Within r2SCAN, Mo2Ti2C3(001) surface (C2/m, no. 12) is found to have a vacuum work function of 3.8 eV. The (0001) surface of Ta5P6 (P63/mcm) was studied in r2SCAN, where its vacuum work function equals 3.3 eV. L21 SnMnCu2(331) surface was studied in r2SCAN, where its vacuum work function equals 4.2 eV. cubic antiperovskite AuCa3N(211) surface was studied in r2SCAN+rVV10, where its vacuum work function equals 2.6 eV. The (01-15) surface of Fe2Ir3 (R-3m) was studied in r2SCAN, where its vacuum work function equals 5.2 eV. TaSc4N5(105) surface (Immm, no. 71) was studied in r2SCAN+rVV10, where its vacuum work function equals 2.4 eV. V3SiC(130) surface (Cmcm, no. 63) was studied in r2SCAN+rVV10, where its vacuum work function equals 4.7 eV. Within r2SCAN, the (111) surface of Mg5Ag3 (I4/mcm) is found to have a vacuum work function of 3.8 eV. BiRh2Li(111) surface (Fm-3m, no. 225) was studied in r2SCAN, where its vacuum work function equals 3.2 eV. Al7Mg6(10-11) surface (R-3m, no. 166) was studied in r2SCAN, where its vacuum work function equals 3.7 eV. ordered W0.5Mo0.5(131) surface (Cmmm, no. 65) was studied in r2SCAN, where its vacuum work function equals 4.2 eV. HfCaSb2(10-17) surface (R-3m, no. 166) was studied in r2SCAN, where its vacuum work function equals 3.5 eV. Ta8Ti7ScC16(013) surface (P-1, no. 2) was studied in r2SCAN, where its vacuum work function equals 3.7 eV. Cr3Si-type trimolybdenum silicide(211) surface was studied in r2SCAN, where its vacuum work function equals 4.2 eV. Within r2SCAN+rVV10, Cu2AgAsSe4(102) surface (I-42m, no. 121) is found to have a vacuum work function of 5.5 eV. Within r2SCAN+rVV10, Ga2SbSe(110) surface (P4/mmm, no. 123) is found to have a vacuum work function of 4.6 eV. Zr4C3N(01-18) surface (R-3m, no. 166) was studied in PBEsol, where its vacuum work function equals 3.5 eV. Zr4N3(101) surface (C2/m, no. 12) was studied in r2SCAN, where its vacuum work function equals 3.0 eV. Within r2SCAN, the (102) surface of La3Ir2Cu (Pnma) is found to have a vacuum work function of 2.7 eV. Within r2SCAN, Al6MoZr(112) surface (P4/mmm, no. 123) is found to have a vacuum work function of 4.1 eV. Ru3WSi2(110) surface (P4/mmm, no. 123) was studied in r2SCAN, where its vacuum work function equals 4.8 eV. Within r2SCAN, Ti5ZrN6(131) surface (C2/m, no. 12) is found to have a vacuum work function of 2.6 eV. The (100) surface of PrFe4B4 (P42/n) was studied in r2SCAN, where its vacuum work function equals 2.8 eV. Within r2SCAN+rVV10, Ba2F5(110) surface (Ibam, no. 72) is found to have a vacuum work function of 6.5 eV.